Computed values

formula & system & method & remark & E$_{bind}$ of H (isolated-atom reference, positive = stable against loss of the atom), E$_{F}$ at the amorphous InGaZn$_{4}$O$_{7}$ VBM [eV] & E$_{b}$(H) at E$_{F}$ = midgap of a-InGaZn$_{4}$O$_{7}$ (vs. free H atom, E$_{b}$ > 0 means bound) [eV] \\
\hline
carbon substituting for oxygen together with added hydrogen near the amorphous Al$_{2}$O$_{3}$/amorphous InGaZn$_{4}$O$_{7}$ interface & 0.3 Å from interface 1 on the amorphous Al$_{2}$O$_{3}$ side & HSE06 hybrid DFT & one site in one model; includes a wider rearrangement of the stack; its depth differs with its charge; the passivant doesn't stay bonded at the defect; a nearby site is lower; a lower state of another sort isn't counted; an unsure charge correction; not checked against measurements & 4.84 & 3.60 \\